Relaxed structures from a DFT study of an N vacancy near the interface of Si3N4 on the polar faces of GaN

They can include metastable forms and reference structures, such as a clean host or a free molecule. Learned potentials proposed many of the starting structures, and made any amorphous part.

A periodic cell (Ga75H21N145Si50, charge +1), relaxed in r2SCAN:
291
Lattice="11.4786 0 0 -0.4415 11.4701 0 -0.2932 -0.2245 23.9293" pbc="T T T"
H 7.341 10.222 0.01
N 10.207 1.245 0.414
N 9.236 4.354 0.621
N 0.091 6.591 0.618
N 6.194 4.953 0.731
N 1.722 0.397 0.842
N 7.03 1.935 0.766
N 3.092 5.741 0.848
N 2.204 8.821 0.845
N 10.583 9.617 0.796
N 4.333 11.057 0.76
N 3.882 2.677 0.854
N 0.814 3.542 0.925
N 5.308 8.054 0.883
N 8.345 7.322 0.963
N 7.46 10.375 0.999
Ga 8.762 2.467 1.254
Ga 9.267 10.954 1.322
Ga 6.559 0.24 1.423
Ga 0.448 1.631 1.396
Ga 5.737 3.145 1.4
Ga 4.796 6.234 1.397
Ga 1.846 7.003 1.417
Ga 10.179 7.823 1.387
Ga 0.892 10.152 1.415
Ga 3.411 0.865 1.464
Ga 2.667 4.062 1.519
Ga 10.98 4.858 1.451
Ga 7.891 5.517 1.462
Ga 3.956 9.312 1.491
Ga 7.029 8.592 1.578
N 8.829 2.487 3.257
N 10.141 7.832 3.328
N 9.255 10.925 3.291
N 6.565 0.177 3.379
N 3.506 0.925 3.408
N 0.389 1.717 3.351
N 5.69 3.241 3.356
N 2.611 3.984 3.436
N 10.992 4.812 3.356
N 7.914 5.521 3.373
N 4.85 6.295 3.368
N 1.735 7.066 3.378
N 3.944 9.343 3.408
N 0.851 10.103 3.375
N 7.034 8.594 3.471
Ga 1.719 0.429 4.01
Ga 10.12 1.22 4.003
Ga 7.042 1.974 3.958
Ga 3.943 2.708 4.04
Ga 0.837 3.49 4.014
Ga 9.239 4.244 4.001
Ga 6.134 5.009 4.02
Ga 3.069 5.789 4.013
Ga -0.017 6.584 4.036
Ga 8.382 7.313 4.025
Ga 2.16 8.845 4.039
Ga 10.564 9.635 3.991
Ga 7.485 10.414 4.008
Ga 5.258 8.061 4.061
Ga 4.38 11.136 4.057
N 7.031 1.977 5.923
N 9.238 4.262 5.94
N 10.553 9.639 5.94
N 1.713 0.446 5.969
N 10.116 1.214 5.956
N 3.93 2.73 5.982
N 0.835 3.499 5.959
N 6.14 5.022 5.956
N 3.051 5.793 5.962
N -0.039 6.571 5.972
N 8.368 7.331 5.958
N 5.25 8.081 5.989
N 2.156 8.865 5.978
N 7.478 10.405 5.954
N 4.369 11.147 5.996
Ga 6.582 0.2 6.601
Ga 3.473 0.955 6.63
Ga 0.404 1.721 6.632
Ga 8.784 2.481 6.592
Ga 5.699 3.235 6.598
Ga 2.604 4.011 6.612
Ga 11.005 4.777 6.601
Ga 7.906 5.543 6.571
Ga 4.812 6.289 6.612
Ga 1.74 7.075 6.607
Ga 10.127 7.868 6.607
Ga 7.026 8.615 6.578
Ga 3.921 9.36 6.619
Ga 0.834 10.14 6.633
Ga 9.237 10.901 6.615
N 8.773 2.495 8.538
N 5.681 3.239 8.544
N 11.012 4.787 8.545
N 7.894 5.564 8.502
N 1.738 7.084 8.542
N 10.128 7.902 8.55
N 7.011 8.626 8.518
N 6.561 0.196 8.558
N 3.461 0.968 8.578
N 0.406 1.724 8.597
N 2.595 4.016 8.565
N 4.806 6.285 8.553
N 3.909 9.352 8.552
N 0.834 10.145 8.597
N 9.229 10.905 8.569
Ga 9.222 4.301 9.126
Ga -0.034 6.599 9.14
Ga 8.352 7.356 9.12
Ga 5.25 8.079 9.147
Ga 10.102 1.225 9.192
Ga 7.005 1.983 9.188
Ga 3.913 2.75 9.228
Ga 0.851 3.51 9.248
Ga 6.143 5.017 9.167
Ga 3.031 5.796 9.212
Ga 2.151 8.855 9.23
Ga 7.455 10.398 9.185
Ga 4.329 11.139 9.173
Ga 1.723 0.44 9.289
Ga 10.562 9.678 9.287
N 9.21 4.35 11.046
N 8.36 7.389 11.031
N 10.073 1.246 11.126
N 6.149 4.996 11.116
N -0.042 6.638 11.055
N 5.254 8.049 11.081
N 4.272 11.099 11.103
N 6.995 1.979 11.152
N 3.903 2.766 11.183
N 0.837 3.527 11.241
N 3.017 5.803 11.157
N 2.155 8.834 11.184
N 7.426 10.408 11.151
N 1.724 0.431 11.267
N 10.562 9.748 11.315
Ga 10.975 4.873 11.645
Ga 6.468 0.176 11.692
Ga 8.782 2.569 11.676
Ga 7.882 5.635 11.703
Ga 4.805 6.256 11.724
Ga 10.112 7.9 11.729
Ga 7.008 8.598 11.692
Ga 5.672 3.236 11.791
Ga 1.686 7.053 11.825
Ga 3.941 9.289 11.751
Ga 3.492 0.971 11.868
Ga 0.356 1.712 11.853
Ga 2.605 4.057 11.94
Ga 9.129 11.006 11.854
Ga 0.937 10.107 12.011
H 0.21 1.511 13.389
N 6.048 0.054 13.515
H 3.741 1.158 13.455
N 8.964 2.952 13.52
N 10.809 5.203 13.577
N 8.094 5.788 13.617
N 5.009 6.11 13.631
N 10.026 7.816 13.624
N 6.998 8.289 13.578
N 4.072 8.693 13.742
N 2.913 4.304 13.823
N 1.415 7.126 13.751
N 8.995 0.011 13.904
N 5.534 3.174 13.891
H -0.014 4.523 13.993
Si 9.161 4.574 14.036
N 1.574 9.817 13.955
H 6.501 3.422 14.136
Si 8.422 7.43 14.123
H 4.271 9.633 14.12
Si 5.513 7.623 14.19
Si -0.201 6.828 14.279
H 0.459 2.633 14.45
Si 4.509 4.674 14.395
Si 2.396 8.339 14.479
H 9.266 10.963 14.463
Si 5.542 1.373 14.562
Si 6.914 11.241 14.558
Si 8.81 1.728 14.685
N 0.528 3.385 15.143
N 7.222 1.423 15.238
Si 2.13 3.934 15.288
Si 0.891 10.585 15.251
N 1.481 0.797 15.51
N 9.2 4.309 15.699
N 10.662 10.596 15.7
N 8.496 7.919 15.815
N 6.536 10.24 15.843
N 4.608 0.496 15.906
N 10.064 1.798 15.895
N 3.278 2.755 15.888
N 5.741 7.69 15.898
N -0.404 6.76 16.042
Si 10.588 3.416 16.126
N 4.599 4.843 16.14
N 2.815 8.021 16.166
Si -0.136 0.765 16.276
Si 2.953 1.191 16.317
H 9.115 5.141 16.263
Si 7.075 8.697 16.344
N 1.867 5.254 16.446
H 7.07 5.623 16.874
Si 9.792 7.58 16.885
Si 4.394 7.944 16.857
N 1.319 10.027 16.882
Si 5.25 10.9 16.873
Si 4.387 3.364 17.049
H 6.298 2.153 17.075
Si 0.41 5.687 17.224
Si 3.356 5.438 17.265
Si -0.326 10.163 17.315
N 4.272 9.589 17.497
N 10.952 4.126 17.616
Si 2.523 9.153 17.622
N 5.562 2.386 17.747
N -0.136 0.296 18.004
N 2.501 1.4 17.973
N 9.289 6.409 18.035
N 10.366 8.851 17.97
N 7.235 9.007 18.02
N 6.868 0.217 18.131
N 4.103 6.725 18.083
Si 7.7 5.779 18.185
N 3.332 4.041 18.283
H 2.009 0.622 18.387
H 8.575 1.864 18.801
Si 9.701 3.776 18.823
N 0.508 6.482 18.779
Si 7.456 10.518 18.824
N 8.014 4.262 18.943
Si 2.452 2.779 19.009
Si 5.876 1.277 19.114
N 9.507 2.097 19.14
N 6.741 6.679 19.258
N 2.062 8.803 19.281
Si 10.413 0.665 19.432
Si 10.377 6.395 19.387
Si 6.547 8.326 19.439
N 9.046 10.677 19.51
Si 4.982 6.459 19.597
Si 10.09 9.248 19.631
N 4.924 -0.03 19.894
N 0.929 2.826 20.004
Si 1.825 7.02 20.008
N 10.284 4.811 20.095
N 5.367 4.831 20.175
N 5.005 8.13 20.182
N 6.742 9.865 20.247
N 3.532 2.358 20.27
Si 6.992 4.007 20.293
N 9.637 7.705 20.281
N 6.253 2.442 20.367
N 2.104 0.209 20.532
Si 1.713 9.943 20.548
N -0.055 9.739 20.642
Si 3.714 0.73 20.783
Si 4.763 3.35 20.77
Si 4.775 9.778 20.757
Si -0.006 3.972 20.886
Si 1.116 1.442 21.146
N 10.983 0.801 21.21
H -0.417 10.53 21.187
N 0.686 7.29 21.645
H 0.244 8.209 21.572
N 3.153 9.835 21.656
Si 8.961 7.522 21.791
Si 7.228 10.172 21.869
N 7.422 4.322 22.04
N 8.353 0.318 22.166
N 0.646 4.752 22.282
N 5.543 10.176 22.348
N 10.275 3.046 22.357
N 8.155 8.802 22.386
N 4.082 0.903 22.456
Si 9.834 1.191 22.498
N 4.54 3.618 22.451
H 5.549 6.098 22.534
N 9.591 6.086 22.503
H 7.581 0.837 22.606
N 1.707 2.24 22.587
Si -0.078 6.238 22.749
Si 8.982 4.42 22.798
Si 5.829 4.696 22.907
Si 4.047 10.791 22.934
Si 3.474 2.366 23.062
Si 0.511 3.307 23.178
H 10.283 9.403 23.705
H 5.051 7.893 23.793
H 1.954 8.581 23.752
H 7.945 7.218 23.889

A periodic cell (Ga75H21N145Si50, charge +3), relaxed in r2SCAN:
291
Lattice="11.4786 0 0 -0.4415 11.4701 0 -0.2932 -0.2245 23.9293" pbc="T T T"
H 7.35 10.227 0.013
N 10.223 1.233 0.406
N 9.255 4.354 0.602
N 0.116 6.599 0.593
N 7.043 1.93 0.746
N 6.207 4.948 0.725
N 1.739 0.392 0.827
N 3.101 5.746 0.806
N 10.597 9.617 0.804
N 4.353 11.057 0.763
N 3.898 2.676 0.852
N 0.826 3.534 0.931
N 5.322 8.053 0.883
N 2.22 8.826 0.852
N 8.36 7.319 0.955
N 7.475 10.371 1.001
Ga 8.771 2.456 1.262
Ga 9.278 10.948 1.346
Ga 6.581 0.242 1.443
Ga 0.464 1.615 1.413
Ga 5.756 3.137 1.411
Ga 4.803 6.236 1.403
Ga 1.869 7.007 1.431
Ga 10.188 7.829 1.399
Ga 0.907 10.155 1.435
Ga 3.42 0.864 1.478
Ga 2.688 4.071 1.523
Ga 10.994 4.851 1.456
Ga 7.902 5.515 1.465
Ga 3.974 9.313 1.506
Ga 7.041 8.59 1.59
N 8.84 2.487 3.252
N 10.152 7.831 3.327
N 9.264 10.925 3.3
N 6.576 0.179 3.385
N 3.515 0.926 3.411
N 0.4 1.715 3.354
N 5.702 3.239 3.355
N 2.624 3.989 3.43
N 11.002 4.814 3.351
N 7.924 5.52 3.368
N 4.855 6.293 3.363
N 1.746 7.065 3.375
N 3.955 9.345 3.413
N 0.861 10.104 3.382
N 7.045 8.593 3.475
Ga 1.73 0.429 4.027
Ga 10.13 1.221 4.013
Ga 7.052 1.975 3.973
Ga 3.953 2.71 4.047
Ga 0.849 3.49 4.018
Ga 9.248 4.244 4.006
Ga 6.143 5.009 4.024
Ga 3.078 5.79 4.028
Ga -0.007 6.585 4.043
Ga 8.391 7.312 4.034
Ga 2.171 8.847 4.049
Ga 10.575 9.636 4.004
Ga 7.493 10.412 4.022
Ga 5.268 8.06 4.069
Ga 4.39 11.138 4.069
N 7.038 1.979 5.929
N 9.245 4.263 5.94
N 10.56 9.64 5.946
N 1.72 0.449 5.978
N 10.123 1.217 5.96
N 3.936 2.733 5.983
N 0.843 3.501 5.959
N 6.146 5.024 5.956
N 3.057 5.795 5.967
N -0.032 6.573 5.973
N 8.375 7.332 5.961
N 5.256 8.082 5.992
N 2.162 8.866 5.982
N 7.484 10.407 5.961
N 4.375 11.15 6.002
Ga 6.589 0.202 6.61
Ga 3.479 0.959 6.638
Ga 0.41 1.724 6.639
Ga 8.79 2.483 6.599
Ga 5.704 3.238 6.604
Ga 2.61 4.012 6.619
Ga 11.011 4.778 6.605
Ga 7.912 5.543 6.576
Ga 4.819 6.29 6.619
Ga 1.746 7.077 6.614
Ga 10.133 7.869 6.612
Ga 7.032 8.615 6.584
Ga 3.928 9.361 6.623
Ga 0.841 10.143 6.641
Ga 9.243 10.904 6.622
N 8.776 2.497 8.543
N 11.014 4.789 8.549
N 7.897 5.567 8.507
N 1.741 7.087 8.547
N 7.013 8.627 8.522
N 6.564 0.2 8.564
N 3.464 0.974 8.586
N 0.409 1.728 8.604
N 5.684 3.242 8.55
N 2.598 4.019 8.57
N 4.807 6.288 8.557
N 10.13 7.904 8.554
N 3.913 9.356 8.557
N 0.839 10.151 8.604
N 9.232 10.91 8.573
Ga 9.224 4.302 9.128
Ga -0.033 6.601 9.14
Ga 8.353 7.359 9.122
Ga 5.252 8.081 9.148
Ga 10.105 1.229 9.196
Ga 7.007 1.987 9.193
Ga 3.916 2.756 9.232
Ga 0.853 3.514 9.25
Ga 6.145 5.021 9.167
Ga 3.034 5.799 9.214
Ga 2.154 8.858 9.229
Ga 7.458 10.4 9.184
Ga 4.332 11.143 9.171
Ga 1.727 0.447 9.292
Ga 10.564 9.681 9.283
N 8.356 7.394 11.037
N 10.075 1.251 11.133
N 9.208 4.349 11.051
N 6.146 5.002 11.119
N -0.045 6.643 11.059
N 5.249 8.051 11.086
N 4.27 11.105 11.106
N 6.993 1.983 11.162
N 3.902 2.776 11.197
N 0.835 3.532 11.246
N 3.016 5.805 11.164
N 2.154 8.836 11.186
N 7.427 10.409 11.152
N 1.731 0.443 11.286
N 10.563 9.753 11.315
Ga 10.972 4.875 11.636
Ga 6.471 0.176 11.686
Ga 8.781 2.568 11.681
Ga 7.879 5.636 11.692
Ga 4.803 6.258 11.725
Ga 10.109 7.907 11.719
Ga 7 8.603 11.69
Ga 3.939 9.293 11.741
Ga 5.675 3.247 11.793
Ga 1.685 7.056 11.816
Ga 9.129 11.01 11.842
Ga 3.504 0.981 11.854
Ga 0.354 1.722 11.86
Ga 2.597 4.064 11.943
Ga 0.934 10.113 11.992
H 0.206 1.533 13.4
N 6.031 0.028 13.507
H 3.842 1.206 13.48
N 8.96 2.952 13.532
N 10.801 5.207 13.578
N 8.083 5.785 13.613
N 4.994 6.108 13.642
N 10.014 7.821 13.622
N 6.979 8.289 13.584
N 2.892 4.31 13.841
N 1.41 7.126 13.754
N 4.065 8.691 13.752
N 8.975 0.023 13.912
N 5.517 3.187 13.902
H -0.016 4.53 13.983
Si 9.153 4.574 14.029
N 1.575 9.821 13.953
Si 8.405 7.425 14.097
H 4.269 9.637 14.112
H 6.482 3.426 14.159
Si 5.498 7.618 14.192
Si -0.21 6.832 14.255
H 0.445 2.649 14.446
Si 4.492 4.676 14.401
Si 5.48 1.362 14.512
Si 2.394 8.34 14.462
H 9.245 10.967 14.46
Si 6.894 11.251 14.55
Si 8.781 1.729 14.691
N 7.182 1.423 15.228
N 0.517 3.385 15.161
Si 0.871 10.591 15.227
Si 2.112 3.942 15.3
N 1.464 0.795 15.522
N 9.197 4.326 15.701
N 10.638 10.607 15.679
N 8.469 7.916 15.793
N 6.513 10.24 15.837
N 4.575 0.487 15.906
N 10.037 1.808 15.927
N 3.248 2.762 15.915
N 5.731 7.669 15.918
N -0.418 6.772 16.038
Si 10.576 3.424 16.124
N 4.562 4.853 16.165
H 9.149 5.177 16.238
N 2.817 8.012 16.171
Si -0.155 0.773 16.271
Si 2.936 1.191 16.322
Si 7.057 8.701 16.323
N 1.835 5.271 16.484
H 7.005 5.542 16.796
Si 9.752 7.567 16.838
Si 5.231 10.906 16.847
Si 4.392 7.914 16.878
N 1.282 10.003 16.865
H 6.25 2.143 17.05
Si 4.359 3.368 17.063
Si 0.368 5.711 17.21
Si 3.325 5.431 17.293
Si -0.362 10.157 17.275
Si 2.547 9.175 17.53
N 4.273 9.584 17.502
N 10.939 4.149 17.627
N 5.536 2.383 17.747
N 10.317 8.84 17.923
N -0.153 0.259 18.015
N 2.472 1.38 17.984
N 9.226 6.386 17.978
N 7.247 9.016 18.01
N 6.857 0.224 18.121
Si 7.658 5.708 18.088
N 4.062 6.707 18.145
N 3.294 4.037 18.315
H 1.921 0.618 18.354
H 8.589 1.796 18.753
Si 9.675 3.72 18.8
N 0.364 6.571 18.827
Si 7.427 10.528 18.81
N 7.991 4.225 18.903
Si 2.415 2.756 19.017
Si 5.865 1.278 19.101
N 9.495 2.053 19.146
N 6.776 6.671 19.174
N 2.101 8.844 19.24
Si 10.203 6.304 19.366
Si 6.568 8.317 19.416
Si 10.427 0.64 19.461
Si 5.09 6.435 19.54
Si 9.964 9.216 19.539
N 9.027 10.66 19.521
N 4.923 -0.043 19.894
Si 0.963 7.738 19.938
N 0.885 2.773 20.019
N 10.23 4.753 20.091
N 5.376 4.828 20.156
N 5.043 8.081 20.203
N 6.736 9.857 20.243
N 3.518 2.358 20.269
Si 6.998 3.983 20.284
N 9.586 7.671 20.272
N 6.241 2.433 20.363
N 2.108 0.189 20.545
N 0.065 9.313 20.503
Si 1.865 9.992 20.57
Si 3.734 0.748 20.783
Si 4.758 3.349 20.759
Si 4.834 9.764 20.761
Si -0.093 3.883 20.92
N 10.993 0.704 21.217
Si 1.097 1.398 21.173
H -0.28 9.214 21.459
N 0.962 7.174 21.636
N 3.206 9.807 21.667
H 1.846 6.695 21.832
Si 8.925 7.504 21.802
Si 7.243 10.184 21.87
N 7.439 4.331 22.017
N 8.356 0.314 22.159
N 10.288 3.005 22.323
N 0.622 4.709 22.274
N 4.1 0.896 22.449
N 4.537 3.624 22.435
N 8.179 8.816 22.376
N 5.57 10.171 22.35
Si 9.853 1.138 22.507
H 5.559 6.089 22.517
N 9.633 6.087 22.461
H 7.595 0.831 22.625
N 1.72 2.212 22.587
Si 8.989 4.393 22.793
Si -0.077 6.194 22.761
Si 5.833 4.69 22.914
Si 4.09 10.801 22.955
Si 3.489 2.358 23.071
Si 0.535 3.274 23.195
H 10.283 9.419 23.715
H 5.068 7.895 23.794
H 1.974 8.61 23.76
H 7.939 7.219 23.886

A periodic cell (Ga75H21N145Si50, charge +3), relaxed in r2SCAN:
291
Lattice="11.4786 0 0 -0.4415 11.4701 0 -0.2932 -0.2245 23.9293" pbc="T T T"
H 7.38 10.232 0.008
N 10.222 1.254 0.407
N 9.265 4.374 0.6
N 0.152 6.627 0.564
N 7.05 1.944 0.745
N 6.218 4.96 0.722
N 1.743 0.409 0.827
N 3.118 5.757 0.81
N 10.61 9.637 0.794
N 4.352 11.066 0.765
N 3.905 2.686 0.852
N 0.836 3.557 0.92
N 8.374 7.333 0.945
N 5.332 8.066 0.887
N 2.234 8.851 0.87
N 7.484 10.383 0.997
Ga 8.776 2.474 1.263
Ga 9.287 10.962 1.34
Ga 6.585 0.253 1.432
Ga 0.47 1.636 1.405
Ga 5.763 3.15 1.409
Ga 11.004 4.87 1.445
Ga 4.818 6.247 1.402
Ga 1.89 7.022 1.428
Ga 10.202 7.848 1.382
Ga 0.911 10.176 1.445
Ga 3.426 0.876 1.481
Ga 2.699 4.083 1.52
Ga 7.911 5.531 1.461
Ga 3.994 9.328 1.524
Ga 7.054 8.601 1.587
N 0.406 1.73 3.348
N 8.847 2.5 3.251
N 11.011 4.831 3.342
N 10.163 7.843 3.315
N 9.272 10.937 3.296
N 6.583 0.19 3.379
N 3.521 0.937 3.413
N 5.709 3.251 3.353
N 2.631 4.001 3.428
N 7.932 5.533 3.365
N 4.865 6.304 3.363
N 1.756 7.08 3.371
N 3.966 9.356 3.426
N 0.868 10.118 3.388
N 7.055 8.604 3.472
Ga 1.735 0.444 4.028
Ga 10.137 1.233 4.01
Ga 7.058 1.985 3.969
Ga 3.96 2.722 4.046
Ga 0.856 3.504 4.014
Ga 9.256 4.258 4.001
Ga 6.152 5.02 4.023
Ga 3.087 5.801 4.026
Ga 0.002 6.599 4.038
Ga 8.402 7.323 4.029
Ga 10.58 9.646 4.002
Ga 7.5 10.424 4.019
Ga 5.28 8.069 4.072
Ga 2.179 8.859 4.052
Ga 4.398 11.152 4.072
N 7.043 1.986 5.926
N 9.251 4.272 5.936
N 10.564 9.648 5.945
N 1.724 0.458 5.978
N 10.127 1.224 5.958
N 3.941 2.742 5.983
N 0.847 3.51 5.956
N 6.152 5.032 5.955
N 3.063 5.804 5.966
N -0.027 6.582 5.969
N 8.381 7.34 5.957
N 5.263 8.089 5.994
N 2.167 8.874 5.985
N 7.488 10.414 5.958
N 4.38 11.159 6.005
Ga 6.595 0.21 6.609
Ga 3.484 0.967 6.637
Ga 0.413 1.733 6.638
Ga 8.795 2.491 6.596
Ga 5.71 3.246 6.602
Ga 2.614 4.021 6.617
Ga 11.016 4.788 6.602
Ga 7.917 5.552 6.574
Ga 4.824 6.298 6.619
Ga 1.75 7.085 6.614
Ga 10.137 7.876 6.612
Ga 7.039 8.623 6.584
Ga 3.933 9.368 6.624
Ga 0.844 10.151 6.64
Ga 9.248 10.911 6.62
N 8.778 2.502 8.541
N 5.686 3.247 8.548
N 11.015 4.794 8.547
N 7.9 5.572 8.506
N 1.742 7.091 8.548
N 7.016 8.631 8.522
N 6.567 0.203 8.563
N 3.466 0.978 8.585
N 0.411 1.732 8.603
N 2.599 4.024 8.569
N 4.81 6.293 8.558
N 10.132 7.909 8.554
N 3.915 9.359 8.558
N 0.841 10.155 8.605
N 9.234 10.913 8.572
Ga 9.226 4.307 9.126
Ga -0.032 6.606 9.141
Ga 8.355 7.363 9.124
Ga 10.106 1.232 9.193
Ga 7.009 1.99 9.191
Ga 3.919 2.76 9.228
Ga 0.854 3.518 9.247
Ga 6.147 5.025 9.167
Ga 3.036 5.804 9.213
Ga 5.255 8.085 9.151
Ga 2.156 8.863 9.231
Ga 7.46 10.402 9.184
Ga 4.334 11.147 9.169
Ga 1.728 0.451 9.291
Ga 10.565 9.685 9.284
N 8.355 7.397 11.041
N 10.073 1.25 11.13
N 9.206 4.351 11.05
N 6.146 5.003 11.119
N -0.046 6.644 11.06
N 5.25 8.052 11.091
N 4.269 11.105 11.103
N 6.991 1.981 11.159
N 3.904 2.775 11.193
N 0.833 3.532 11.244
N 3.016 5.806 11.162
N 2.154 8.838 11.191
N 7.425 10.407 11.152
N 1.731 0.443 11.287
N 10.562 9.754 11.318
Ga 10.97 4.876 11.636
Ga 6.47 0.175 11.686
Ga 8.779 2.569 11.675
Ga 7.878 5.638 11.694
Ga 4.803 6.258 11.727
Ga 10.108 7.908 11.724
Ga 7 8.603 11.699
Ga 3.939 9.294 11.746
Ga 3.505 0.982 11.847
Ga 5.676 3.246 11.793
Ga 1.684 7.055 11.817
Ga 9.126 11.009 11.843
Ga 0.351 1.721 11.856
Ga 2.598 4.062 11.934
Ga 0.932 10.113 11.996
H 0.196 1.52 13.393
N 6.018 0.008 13.503
H 3.85 1.206 13.483
N 8.946 2.947 13.527
N 10.795 5.203 13.577
N 8.081 5.787 13.616
N 4.99 6.103 13.645
N 10.014 7.82 13.628
N 6.976 8.287 13.597
N 2.895 4.293 13.83
N 1.407 7.118 13.755
N 4.059 8.683 13.761
N 8.961 0.008 13.908
N 5.515 3.178 13.896
H -0.023 4.524 13.98
Si 9.144 4.569 14.025
N 1.567 9.813 13.966
Si 8.407 7.425 14.111
H 4.263 9.631 14.12
H 6.48 3.408 14.159
Si 5.494 7.611 14.201
Si -0.213 6.826 14.258
H 0.43 2.63 14.425
Si 4.493 4.664 14.396
Si 5.459 1.344 14.506
Si 2.386 8.334 14.465
H 9.231 10.956 14.458
Si 6.878 11.233 14.552
Si 8.761 1.715 14.679
N 0.507 3.365 15.142
N 7.166 1.409 15.221
Si 0.861 10.583 15.24
Si 2.109 3.911 15.279
N 1.448 0.789 15.517
N 9.188 4.316 15.695
N 10.633 10.583 15.701
N 8.476 7.918 15.81
N 6.495 10.226 15.841
N 4.562 0.463 15.91
N 10.019 1.787 15.906
N 3.25 2.743 15.903
N 5.721 7.66 15.93
N -0.419 6.761 16.044
Si 10.56 3.396 16.103
N 4.565 4.838 16.161
H 9.154 5.167 16.231
N 2.8 8.007 16.18
Si -0.173 0.76 16.268
Si 2.924 1.175 16.322
Si 7.053 8.693 16.334
N 1.834 5.241 16.451
H 7.037 5.565 16.787
Si 9.769 7.585 16.863
Si 4.378 7.905 16.886
N 1.289 10.03 16.892
Si 5.223 10.894 16.862
H 6.246 2.125 17.054
Si 4.357 3.35 17.058
Si 0.358 5.646 17.17
Si 3.318 5.41 17.273
Si -0.359 10.162 17.309
Si 2.531 9.169 17.535
N 4.256 9.567 17.528
N 10.93 4.114 17.605
N 5.529 2.365 17.748
N -0.165 0.281 18.006
N 2.467 1.377 17.982
N 9.25 6.389 17.99
N 10.368 8.826 17.973
N 7.238 9.01 18.014
N 6.85 0.208 18.128
Si 7.671 5.721 18.09
N 4.025 6.692 18.153
N 3.289 4.028 18.302
H 1.924 0.616 18.363
H 8.561 1.805 18.781
Si 9.665 3.72 18.788
N 0.42 6.439 18.803
Si 7.436 10.517 18.82
N 7.985 4.228 18.891
Si 2.417 2.753 19.014
Si 5.862 1.264 19.107
N 9.479 2.058 19.146
N 6.767 6.673 19.166
N 2.027 8.807 19.274
Si 10.408 0.641 19.448
Si 10.224 6.313 19.375
Si 6.554 8.318 19.419
Si 5.086 6.423 19.538
N 9.026 10.657 19.523
Si 10.065 9.244 19.618
N 4.909 -0.054 19.899
Si 1.247 7.433 19.859
N 0.887 2.788 20.009
N 10.223 4.753 20.08
N 5.378 4.821 20.153
N 5.019 8.07 20.194
N 6.718 9.85 20.243
N 3.527 2.362 20.264
Si 7.003 3.982 20.279
N 9.665 7.676 20.285
N 6.25 2.428 20.361
N 2.113 0.219 20.55
N -0.049 9.722 20.6
Si 1.702 9.996 20.608
Si 3.727 0.749 20.782
Si 4.768 3.343 20.761
Si 4.786 9.75 20.757
Si -0.103 3.882 20.907
N 10.979 0.763 21.226
Si 1.103 1.43 21.167
H -0.451 10.429 21.234
N 0.957 7.218 21.558
N 3.13 9.781 21.671
Si 8.983 7.529 21.803
Si 7.218 10.171 21.867
N 7.448 4.34 22.012
H 1.682 7.741 22.055
N 8.341 0.308 22.172
N 0.639 4.717 22.237
N 10.285 3.033 22.325
N 5.531 10.146 22.343
N 4.098 0.891 22.449
N 4.553 3.618 22.437
N 8.167 8.806 22.361
Si 9.83 1.164 22.514
H 5.559 6.091 22.511
N 9.667 6.094 22.455
H 7.58 0.824 22.638
N 1.728 2.23 22.585
Si -0.038 6.193 22.736
Si 9.001 4.414 22.788
Si 5.842 4.696 22.91
Si 4.057 10.787 22.953
Si 3.498 2.36 23.07
Si 0.548 3.298 23.184
H 10.325 9.44 23.704
H 5.075 7.914 23.798
H 2.02 8.698 23.786
H 7.947 7.238 23.875
